When a surface Ni atom (bonded to 9 Ni, and to Co of the adsorbate; 0.1 Å below the adsorbate-free surface's top heavy atom) beside the adsorbed product of the step CoCp(CO)2 → Co(C5H5)(CO)* + CO* on bare Ni(111) (coverage 1.20 per nm²) is calculated with r²SCAN ΔSCF on r²SCAN+rVV10 geometries (remark: its lab check passed, but had no case like this; the product may have lower forms; about the mean of a spin-split line), the core-level Ni 2p3/2 binding-energy shift (relative to the substrate's own line) is 0.04 eV, the initial-state part of the Ni 2p3/2 shift (relative to the substrate's own line) is -0.08 eV and the final-state (screening) part of the Ni 2p3/2 shift (relative to the substrate's own line) is 0.12 eV.